Simulation summary

Calculations on an O atom (bonded to 1 In, 1 Ga and 1 Zn; 3.74 Å from the defect) at interstitial H (charge -1; as H on metal; nearest metals In at 1.8 Å, Ga at 2.8 Å, In at 3.1 Å, In at 3.1 Å and Zn at 3.2 Å) in amorphous InGaZnO4 of low density (4.75 g/cm³) with r²SCAN (remark: such values missed their lab check; a learned potential made the glass; usually not the lowest form at this charge) yield an electric quadrupole coupling constant C_Q of the O-17 nucleus of 5.49 MHz and a quadrupole asymmetry parameter η of 0.07.